[HSE06 on r2SCAN+rVV10 geometries] slab model of the antipolar orthorhombic Pbca ZrO₂ (100) surface (free-standing, 6 cation layers), indexing cell: 10.1 × 5.3 × 5.1 Å, supercell: 2×1, surfaces: bare (remark: not checked against measurements; the k-mesh can miss a band edge): electron affinity from the bulk CBM, averaged over both surfaces = 3.51 eV
[one-shot HSE06 on r2SCAN+rVV10 orbitals and geometries] slab model of the monoclinic Hf₀.₅Zr₀.₅O₂ (010) surface (P21/c, free-standing, 5 cation layers), interleaved Hf and Zr atomic planes, adsorbate-free (remark: not checked against measurements; it may have no barrier to the lower form; only metastable; the k-mesh can miss a band edge): electron affinity (E_vac − bulk EC), higher-E_vac face = 3.44 eV, electron affinity from the bulk CBM at the surface with the lower vacuum level = 3.26 eV
[r2SCAN+rVV10] a free-standing (011) film of 8 cation layers cut from polar orthorhombic (Pca21) HfO2, polar axis c, with 1 × (F⁻ added on the positive face and O replaced by F on the negative face) per 37 Å² cell (remark: not checked against measurements; the k-mesh can miss a band edge): bulk-referenced electron affinity (positive polarization face) = 3.73 eV, depth of the bulk conduction band minimum below the vacuum level of the negative polar face = 1.65 eV
[r2SCAN+rVV10] unsupported (001) slab of rutile TiO₂ (space group P42/mnm) containing 10 cation layers, (2×2) surface cell of 84 Å², 2 H₂O adsorbed per side (remark: not checked against measurements; sensitive to the arrangement of H; the k-mesh can miss a band edge): electron affinity from the bulk CBM, averaged over both surfaces = 4.84 eV
[r2SCAN+rVV10] a free-standing (001) film of 6 cation layers cut from θ (C2/m) Al2O3, indexed on a 11.8 × 2.9 × 5.6 Å cell, 2×1 cell, with 1 × (3 O replaced by 2 N) on each face per 34 Å² cell (remark: not checked against measurements; the k-mesh can miss a band edge): electron affinity from the bulk CBM, averaged over both surfaces = 2.22 eV
[one-shot HSE06 on r2SCAN+rVV10 orbitals and geometries] a free-standing (10-10) film of 6 cation layers cut from wurtzite (P63mc) ZnO, 2×1 cell, with 1 H2O taken up on each face per 34 Å² cell (remark: not checked against measurements; sensitive to the arrangement of H; the k-mesh can miss a band edge): electron affinity from the bulk CBM, averaged over both surfaces = 4.38 eV
[one-shot HSE06 on r2SCAN+rVV10 orbitals and geometries] unsupported (101) slab of rutile SnO₂ (space group P42/mnm) containing 6 cation layers, after adsorption of 3 HF per 27 Å² on each of the two surfaces (remark: not checked against measurements; some molecules are loosely bound and turn easily; sensitive to the arrangement of H; a one-shot gap may be too wide; the k-mesh can miss a band edge): mean of the top- and bottom-surface EAs = 6.49 eV, computed band gap (counting any surface states) = 3.31 eV
[r2SCAN+rVV10] freestanding (101̄0)-oriented film of wurtzite AlN (P63mc, 4 cation layers thick), nothing adsorbed on either face (remark: not checked against measurements; the k-mesh can miss a band edge): electron affinity from the bulk CBM, averaged over both surfaces = 1.38 eV